Calculated properties

formula & space group & system & theory & nearest-neighbor distance of Fe in bulk, q = -1 [angstrom] & Löwdin charge of Fe in the bulk, charge state -1 [e] & Hirshfeld magnetic moment of Fe in the bulk in charge state -1 [Bohr magnetons] \\
\hline
SiC (carborundum) & #186 & Fe_Si at the Si core of the basal-plane 30° Shockley partial dislocation, 4H polytype, Burgers vector 1/3⟨1-100⟩, line along ⟨11-20⟩, glide plane (0001), core structure: glide set, with its core atoms paired along the line, one defect per 12.3 Å of line & r2SCAN meta-GGA & 2.00 & 1.37 & 3.66 \\